First-principles data

## interstitial Re in amorphous Ta₅₀N₃₂O₁₈, relaxation started from the biggest holes in the network, averaged over sites
r²SCAN results
remark: a learned potential made the glass
QTAIM charge of Re at the saddle point of the hop with the smallest migration barrier: 0.07 e
QTAIM atomic volume of Re at the saddle point of the hop with the smallest migration barrier: 18.8 Å^3
Re magnetic moment at the saddle point of the easiest hop: 0 μB
nearest-neighbor distance of Re at the saddle point of the lowest-barrier hop: 2.06 Å

## Ru (ruthenium metal) (#194), vacancy-mediated migration of Os, replacing ruthenium, with a ruthenium-site vacancy as its partner
RPBE on r2SCAN geometries results
remark: not checked against measurements
migration barrier in all three dimensions: 2.49 eV
maximum saddle-point energy of the dopant-moving jumps, with the lowest dopant–vacancy pair as zero: 2.49 eV
impurity–vacancy binding energy (positive if attractive): 0.02 eV

## the aqueous conversion of [Ni(CH2N5)2(OH)(H2O)3]⁻ (octahedral, triplet, ligand bound by 2 ring N) to [Ni(CH2N5)2(OH)(H2O)]⁻ (square planar, singlet, ligand bound by 2 ring N), balanced by liquid water; ligand, in any protonation state: 5-aminotetrazolate
ωB97M-V/SMD//B3LYP-D4 with no outer waters results
remark: not checked against measurements; a species may have a lower form
standard Gibbs free energy change at 25 °C: 34.5 kJ/mol

## bare hexagonal La2O3(0001), F atom (bonded to 2 La of the surface) of reacted SF6 (split into F4S (on La) and 2 × F (on La)), coverage 0.83 per nm²
r2SCAN on r2SCAN+rVV10 geometries results
remark: other products may be lower
Bader effective charge of fluorine in the ground state: -0.76 e

## a-Al₂O₃/a-InGaZn₄O₇ stack, O atom (bonded to 3 Al at 1.76 to 1.83 Å; 3.4 Å from the defect's centre; 4.1 Å into the amorphous Al2O3 from the interface) at an O vacancy with 2 N in place of 2 O beside it (charge 0; 0.7 Å into the amorphous Al2O3 from the interface) in a stack
HSE06 ΔSCF results
remark: atoms' shifts narrowly missed their lab check; one small model of the interface; includes a wider rearrangement of the stack; atoms move off their sites
O 1s binding energy shift relative to the average inside the defect-free amorphous Al₂O₃: -0.40 eV

## InP (F-43m), P vacancy at the P core of the 90° Shockley partial, Burgers vector 1/6⟨112⟩, line along ⟨110⟩, glide plane (111), core structure: glide set, with the double-period reconstruction, one defect per 16.7 Å of line
HSE06 on r2SCAN geometries results
remark: not checked against measurements; a neighbour fills the vacancy at the core or in the bulk
most stable charge state at the dislocation core with the Fermi level at mid-gap: -1 e
equilibrium charge state q in the bulk for EF = E_VBM + Eg/2: 1 e
ε(+3/+1) − E_VBM in the bulk: 0.28 eV
ε(+1/-1) − E_VBM in the bulk: 1.07 eV

## vitreous As₂Se₃, one NH3 molecule, most stable location in one simulation box, center-to-nearest-atom distance in undisturbed glass: 2.2 Å, shortest contact: N···As 2.38 Å
PBE0-D3(BJ) on r2SCAN+rVV10 geometries results
remark: not checked against measurements; a learned potential made the glass; counted from a lower form of the glass
ΔE_sol (free gas → dissolved state, negative if exothermic): -0.64 eV

## P on Si's site with added H near the interface of SiO2 on the polar faces of 4H-SiC, 0.8 Å into the 4H-SiC from interface 1, the Si face, (0001), of 4H-SiC against SiO2
HSE06 results
remark: one site in one model; its depth differs with its charge
net spin polarization N↑ − N↓ in charge state 0: 0.00 μB

## hydroxylated monoclinic HfO2(-111), with 2.3 terminal OH and 2.3 bridging OH per nm², adsorbed product of the step O-H* + O-Ti(OiPr)3* → (O)2Ti(OiPr)2* + iPrOH (earlier: Ti(OiPr)4 binds at O-H and loses OiPr as iPrOH), coverage 0.76 per nm²
r2SCAN on r2SCAN+rVV10 geometries results
remark: the product may have lower forms
adsorption-induced vacuum level shift ΔE_vac (relative to the surface without adsorbate): -0.41 eV

## LiF(100), ligand transfer F* + Htfac → tfac* + HF (tfac = trifluoroacetylacetonate), which hands tfac to a top Li atom (originally bonded to 5 F), 1.18 nm² surface cell
ωB97M-V//r2SCAN+rVV10 results
remark: not checked against measurements; includes a rearrangement after desorption; the ligand ends on another atom
product desorption energy: -0.34 eV

## non-crystalline In–Ga–Zn oxide with [In]:[Ga]:[Zn] = 2:3:1, O atom (bonded to 3 In and 1 Zn; 2.73 Å from the defect) at an O vacancy with one H 6.0 Å away (charge -1; as H on metal; the missing O was bonded to 1 In and 2 Ga; the metals nearest to the vacant site are In at 2.0 Å, Zn at 2.3 Å, Ga at 2.5 Å, Ga at 3.0 Å and In at 3.1 Å)
r²SCAN results
remark: such values missed their lab check; a learned potential made the glass; it may ionize in a larger cell; metals trap two of the electrons, and in HSE06 such forms are almost never as stable as charge +1
C_Q(¹⁷O): -2.01 MHz
asymmetry ηQ of the quadrupole coupling tensor: 0.36

## the reaction Cu(hfac)(cod)* → Cu(cyclo[CH2CH2CHCHCH2CHCHCH])(hfac)* + H* on Al-terminated θ-CuAl2(001) precovered with 13.7 H per nm², 1.83 nm² cell, cod: 1,5-cyclooctadiene, hfac: hexafluoroacetylacetonate
r2SCAN+rVV10//rev-vdW-DF2 results
remark: the same calculation in rev-vdW-DF2 missed its lab check on clean surfaces' barriers; the surface itself rearranges; the layer rearranges into a higher form than its reference, and a lower one may exist; may include a further rebuilding of the surface; it binds differently on the clean surface
ΔETS relative to the clean surface (gas-phase reference for both): 0.39 eV

## non-crystalline In–Ga–Zn oxide with [In]:[Ga]:[Zn] = 1:3:2, O atom (neighbours Ga at 1.81 Å (which has 4 O), Ga at 1.82 Å (4 O); 3.42 Å from the defect) at an O vacancy with one H 2.1 Å away (charge -1; as H on metal; the missing O was bonded to 1 In, 1 Ga and 1 Zn; the metals nearest to the vacant site are Zn at 1.5 Å, Ga at 1.6 Å, In at 2.4 Å, Ga at 3.1 Å and Zn at 3.3 Å)
r2SCAN ΔSCF results
remark: not checked against measurements; a learned potential made the glass; the structure isn't a minimum in HSE06; metals trap two of the electrons, and in HSE06 such forms are almost never as stable as charge +1; without the cell's charged background, about 0.2 eV higher per unit of positive charge
O 1s BE shift vs. mean O BE of the defect-free film: -0.66 eV

## wet-etch step in which HF in water breaks the Ti-O bond of the TiO₂ cluster model Ti(OH)₃-OTi(OH)₃, 6 added explicit waters, c(etchant) = 1 mol/L, via initial addition of the new group to the metal
PBE0-D3(BJ)/SMD//B3LYP-D4 results
remark: this method missed its lab check; includes the metal's uptake of water; the metal may hold too few waters; forms with a further bridge, which can be much lower, were left out
Gibbs free energy of association of the separated reactants into the reactant complex at 25 °C: 0.1 kJ/mol
ΔG‡(TS1) vs. separated reactants (Ti–F formation, 25 °C): 26.0 kJ/mol
Gibbs free energy of the intermediate (bond intact, new non-water ligand on the metal) relative to the separated reactants at 25 °C: -32.8 kJ/mol
G(TS2) − G(separated reactants) for the Ti–O bond-breaking step at 25 °C: 12.9 kJ/mol
Gibbs free energy of the product complex relative to the separated reactants at 25 °C: -3.6 kJ/mol

## HF₂⁻-mediated Si–N bond breaking in the Si(NH₂)₃-NH₂ cluster model of silicon nitride in water, extra explicit waters: 4, etchant: 1 M, mechanism: associative
r2SCAN-D4/SMD//B3LYP-D4 results
remark: this method missed its lab check
Gibbs free energy of association of the separated reactants into the reactant complex at 25 °C: 0.1 kJ/mol
ΔG‡(TS1) vs. separated reactants (Si–F formation, 25 °C): 24.9 kJ/mol
Gibbs free energy of the intermediate (adduct) relative to the separated reactants at 25 °C: -33.8 kJ/mol
G(TS2) − G(separated reactants) for the Si–N bond-breaking step at 25 °C: -7.6 kJ/mol
Gibbs free energy of the product complex relative to the separated reactants at 25 °C: -84.3 kJ/mol

## β-Si₃N₄(0001) functionalized with NH₂ at 6.0/nm² and NH at 6.0/nm², band of the rock of NH2 bonded to Si (3 modes per cell) at the reacting site before the step N-H* + Mo(NtBu)2(NMe2)2 → N-Mo(NtBu)2(NMe2)* + HNMe2, cell area 1.5 nm²
rev-vdW-DF2 results
remark: not checked against measurements
infrared band strength per cell for out-of-plane polarisation: 3.6 km/mol